| crystal | symmetry | case | method | remark | result | measured |
|---|---|---|---|---|---|---|
| CoAl2 | P4/mmm | - | PBEsol | - | density of states within about 0.4 eV of the Fermi level 0.450 states/eV per atom | - |
| Tl2ZrF6(10-10) | No. 164 | 21.0 Å thick | PBEsol | - | ionization energy 7.2 eV | - |
| BaCaCdPBi | No. 36 | - | r2SCAN | - | volume 31 Å³/atom | - |
| TiV3(100) | No. 129 | 4.5 Å thick | r2SCAN+rVV10 | - | work function 3.7 eV | - |
| CoFe | No. 221 | - | HSE12s | - | net moment 2.5 μB/atom | saturation moment per atom 2.35 μB (CsCl type (B2), atomically ordered) |
| MgCu2Zn4(10-11) | No. 166 | 10.8 Å thick | r2SCAN | doubtful: the cells may differ in a second way, such as a distortion that only some of them made, so their differences needn't come from the stated change | density of states within about 0.2 eV of the Fermi level 0.288 states/eV per atom | - |
| La2PtPd2(100) | No. 71 | 12.4 Å thick | r2SCAN | - | work function 3.1 eV | - |
| perovskite SrHfS3 | - | Sc_Sr, 1 in every 8 substituted | AM05 | doubtful: it includes the strain energy of another functional's geometry | substitution energy 1.3 eV | - |
| InGaAl3P5 | Cm | - | r2SCANh | - | computed widest gap near the Fermi level 1.953 eV; computed gap between filled and empty levels 1.953 eV | - |
| FeRhSe2 | P-4m2 | sheet, 2 layers | rev-vdW-DF2 | - | density of states within about 0.2 eV of the Fermi level 0.443 states/eV per atom | - |
| YPd5Sn | No. 123 | - | r2SCAN | - | lattice constant a 4.099 Å; lattice constant c 7.490 Å | - |
| KScSe2 | R-3m | (11-20) surface, 5.9 Å film | PET-MAD-S 1.6 (machine-learned potential) | - | surface energy 0.6 J/m2 | - |
| ordered Mg2.5Zn0.5Cu2(101) | No. 123 | 9.2 Å thick | WC | doubtful: it includes the strain energy of another functional's geometry | surface energy 1.2 J/m2 | - |
| CoPdP | P4/nmm | (100) surface, 5.3 Å film | optB88-vdW | - | density of states within about 0.2 eV of the Fermi level 0.551 states/eV per atom | - |
| BaSr8Ca4 | No. 87 | - | r2SCAN | - | energy of formation 0.0 eV/atom | - |
| MgTiPt6 | No. 123 | Nb_Ti, 1 in every 4 substituted | r2SCAN+SOC | - | substitution energy 0.7 eV | - |
| TiTa2Ru6Al3 | No. 164 | neutral V_Ru (next to 4 Al, 1 Ta and 3 Ti), periodic cell with 36 atoms | SG4 | - | density of states within about 0.4 eV of the Fermi level 0.433 states/eV per atom | - |
| Rb2CrCl4(100) | No. 139 | 7.4 Å thick | r2SCAN+rVV10 | - | electron affinity 3.5 eV | - |
| Hf2Ti2SnS10 | C2/m | sheet, 2 layers | HSE06+D3(BJ) | - | electron affinity 5.5 eV | - |
| U4Pd3PtAu16 | No. 215 | - | BEEF-vdW | - | density of states within about 0.4 eV of the Fermi level 1.008 states/eV per atom; spin polarisation near the Fermi level 52.70 %; largest spin moment on one atom 2.482 μB | - |
| BaIrGa2 | P63/mmc | (10-10) surface, 7.4 Å film | HSE06 | - | density of states within about 0.2 eV of the Fermi level 0.658 states/eV per atom | - |
| Hf3Ti2VN6 | No. 156 | neutral v_N (site 4 of 6), periodic cell with 48 atoms | PBEsol | doubtful: the cells may differ in a second way, such as a distortion that only some of them made, so their differences needn't come from the stated change | density of states within about 0.4 eV of the Fermi level 0.415 states/eV per atom | - |
| CuAgGeS3 | No. 1 | - | PET-OMAD-S (machine-learned potential) | - | shear modulus (Hill average) 22.25 GPa; Young's modulus (Hill average) 60.41 GPa; highest zone-centre vibration of the computed cell 392.3 cm⁻¹; energy of mixing from Cu2GeS3 and Ag2GeS3 in the Cc structure 8.187 meV/atom; Poisson's ratio (Hill average) 0.357; longitudinal speed of sound in a polycrystal 4.567 km/s | - |
| SrCaMg4O6 | No. 12 | - | PBEsol | - | hole mass (harmonic mean over directions) 0.863 m_e; shear modulus (Hill average) 69.08 GPa; Young's modulus (Hill average) 174.4 GPa; highest zone-centre vibration of the computed cell 595.0 cm⁻¹; Poisson's ratio (Hill average) 0.262; longitudinal speed of sound in a polycrystal 7.536 km/s | - |